Computed values

compound, symmetry, case, method, remark, result, expt.
CoPt, P21/m, -, DFT-PBEsol, -, computed band gap 0.00 eV, "CoPt (P4/mmm): band gap = 0 eV (metallic, no gap)"
orthorhombic zinc silicon nitride, #33, "Ge_N (site 2 of 2), 1/16 substitution", DFT-PBEsol, -, substitution energy 6.28 eV, -
CdHgZnSe3, #156, "Se_Hg^{0} (site 1 of 2), 36-atom simulation cell, with respect to the elemental phases", DFT-r2SCAN, -, defect formation energy 1.65 eV, -
Y3Pt2AgIn3, #189, "(10-10) face, 6.7 Å slab", r2SCAN+rVV10+SOC, -, surface energy 1.65 J/m², -
Ir2ZnGa, #225, "Si_Ga, 1/8 substitution", DFT-PBEsol, -, density of states within about 0.4 eV of the Fermi level 0.272 states/eV per atom, -
YZr2Zn9, #12, "Hf_Zr, 1/6 substitution", DFT-r2SCAN, -, substitution energy 0.27 eV, -
Fe3AuO, #63, "N_O, 1/6 substitution", r2SCAN+rVV10, -, density of states within about 0.4 eV of the Fermi level 0.480 states/eV per atom; spin polarisation near the Fermi level -54.47 %; net spin moment of the cell 57.67 μB; largest spin moment on one atom 3.232 μB, -
Ag2Pt3Cu3, #166, -, DFT-r2SCAN, -, energy of formation -0.04 eV per atom, -
SrH4O2Cl2, #15, "S_Cl, 1/8 substitution", DFT (LDA), -, net spin moment of the cell 1 μB; largest spin moment on one atom 0.716 μB, -
TiPd2, #139, "Nb_Pd, 1/18 substitution", DFT-HSE06, -, density of states within about 0.4 eV of the Fermi level 0.498 states/eV per atom, -
Zr3CoAl3Sn2, P-62m, "(10-10) surface, 18.1 Å film", DFT-HSE06, doubtful: it includes the strain energy of another functional's geometry, surface energy 1.24 J/m², -
B4Si4Ge4As3P, #3, -, DFT-r2SCAN, -, computed band gap 0.23 eV, -
NbW2AlN4, #6, "Va_N^{0} (site 2 of 4), 32-atom simulation cell, with respect to the elemental phases", PET-OMAD-S (machine-learned potential), -, defect formation energy 2.23 eV, -
potassium germyl, #11, -, PET-OMat-S+D3(BJ) (machine-learned potential), -, shear modulus (Hill average) 8.26 GPa; Young's modulus (Hill average) 20.22 GPa; Poisson's ratio (Hill average) 0.224; longitudinal speed of sound in a polycrystal 3.132 km/s; transverse speed of sound in a polycrystal 1.868 km/s; elastic Debye temperature 243.8 K, -
Ag2HgSiSeTe3, #8, "(010) face, 8.8 Å slab", DFT-r2SCAN, -, electron affinity 4.14 eV, -
Ba2Pd3AuIn4, #21, "Sr_Ba, 1/6 substitution", rev-vdW-DF2, -, density of states within about 0.4 eV of the Fermi level 0.564 states/eV per atom, -
NiPt3Cu12, Im-3m, -, BEEF-vdW, -, density of states within about 0.4 eV of the Fermi level 0.523 states/eV per atom, -
Sc3InGaN5, R3m, "Cd substituting for In, 1 in 4", DFT (LDA), doubtful: it includes the strain energy of another functional's geometry, substitution energy 1.71 eV, -
MnN4H8Cl2, C2/m, -, DFT-HSE06, -, lattice constant a 9.107 Å; lattice constant b 8.290 Å; lattice constant c 4.307 Å, -
InGaSe3, Cc, -, DFT-HSE06, -, computed widest gap near the Fermi level 1.795 eV; computed gap between filled and empty levels 1.795 eV, -
VWMoGe6, #42, "(100) face, 7.0 Å slab", DFT-PBEsol, -, net moment 0.14 μB per atom, -
V2WGe6, #21, -, DFT-PBEsol, -, energy of formation -0.18 eV per atom, -
Ti3Mn5, #229, -, DFT (LDA), doubtful: it includes the strain energy of another functional's geometry, energy of formation -0.24 eV per atom, -
La2Ir3CoSi4, P-4m2, "Zr substituting for La, 1 in 6", DFT-PBEsol, doubtful: it relaxed to a cell whose proportions differ from the given one's by over 8%, substitution energy 0.47 eV, -
BiSbIn2O6, #146, -, DFT-r2SCAN, -, density 7.271 g/cm³; mean distance to the nearest neighbour 2.088 Å; lattice constant a 5.910 Å; lattice constant c 14.87 Å; mean distance from Bi to its 6 nearest neighbours 2.464 Å; mean distance from Sb to its 6 nearest neighbours 2.413 Å, -
V6WGe, #38, "Ge_V^{0} (site 1 of 4), 32 atoms per supercell", DFT-r2SCAN, -, density of states within about 0.4 eV of the Fermi level 0.763 states/eV per atom, -
CuGaSn3O8, #8, "Va_O^{0} (site 4 of 6), 26 atoms per supercell", v2-sregTM, -, density of states within about 0.4 eV of the Fermi level 0.251 states/eV per atom, -
Zr4AlGe7, C2, "neutral Ge vacancy (site 1 of 5), 48-atom cell, from the pure elements", DFT-HSE06, doubtful: it includes the strain energy of another functional's geometry, defect formation energy 2.43 eV, -
LaFeCoB2, #119, -, vdW-DF-C09, doubtful: it includes the strain energy of another functional's geometry, energy of formation -0.48 eV per atom, -
Pd4Cu3As, #139, "Ga_As, 1/4 substitution", PET-OMat-S (machine-learned potential), -, substitution energy -1.13 eV, -
MnFe7, #139, "(100) face, 5.9 Å slab", DFT-r2SCAN, doubtful, surface energy 2.39 J/m², -
Li2YO6I, #148, "Cl_I, 1/4 substitution", DFT-HSE06, -, computed widest gap near the Fermi level 3.483 eV; computed gap between filled and empty levels 3.483 eV, -